compound; symmetry; method; enthalpy of formation [eV/atom]
orthorhombic Sn3Se2S; Immm, no. 71; r²SCAN+rVV10; -0.4
EuPdPt; Imma; DFT (r2SCAN); -0.9
monoclinic K3TaI2Cl6; C2/m, no. 12; r²SCAN+rVV10; -1.7
trigonal CeYGa2Br2; P3m1, no. 156; r²SCAN+rVV10; -1.4
tetragonal Hf2Ru3Al; P4/mmm, no. 123; DFT (r2SCAN); -0.8
monoclinic La5Te5S2; C2/m, no. 12; r²SCAN+rVV10; -2.0
TbEr(PO4)2; I-4m2; DFT (r2SCAN); -3.3
Rb2PuO3; C2/m; r²SCAN+U; -2.5
triclinic C18H14BrN3O2; P-1, no. 2; r²SCAN+rVV10; -0.1
trigonal CaMgGa2Al2; P-3m1, no. 164; DFT (r2SCAN); -0.3
orthorhombic Ca3Au2Ge; Cmmm, no. 65; DFT (r2SCAN); -0.7
InNb4Te4Se4; R3m; r²SCAN+rVV10; -0.8
rhombohedral TlAg2CeBr6; R3, no. 146; r²SCAN+U; -1.2
triclinic HgGa2Se3S; P1, no. 1; r²SCAN+rVV10; -0.6
monoclinic Li3NdHo2Te6; C2/m, no. 12; r²SCAN+rVV10; -1.5
Ba5GaRh2O11; Pnma; DFT (r2SCAN); -2.2
SrAu2Bi2; I4/mmm; r²SCAN+rVV10; -0.4
Ni2ScTe3; P21/m; r²SCAN+rVV10; -0.6
BiHfSe; P3m1; r²SCAN+rVV10; -0.8
hexagonal AuIn6Ge2; P-62m, no. 189; DFT (r2SCAN); 0.0
monoclinic C16H15N; P21, no. 4; r²SCAN+rVV10; 0.0
tetragonal Ca2Ni4SbAs3; P-4m2, no. 115; DFT (r2SCAN); -0.6
orthorhombic Fr2SnAs2; Ibam, no. 72; r²SCAN+rVV10; -0.5
monoclinic La7Sn3; C2/m, no. 12; DFT (r2SCAN); -0.6